First-principles data

A surface Y atom (bonded to 5 O, and to 2 F of the adsorbate; 0.8 Å below the adsorbate-free surface's top heavy atom) beside reacted MoF6 (split into F5Mo (on O and Y) and F (on Y)) on clean (111) facet of bixbyite-structured Y₂O₃ (coverage 0.52 per nm²) was studied in r²SCAN+rVV10 (remark: other products may be lower), where its shortest bond length Y-O equals 2.14 Å, its longest bond length Y-O equals 2.81 Å, its shortest bond length Y-F (to the adsorbate) equals 2.38 Å and its longest bond length Y-F (to the adsorbate) equals 2.42 Å.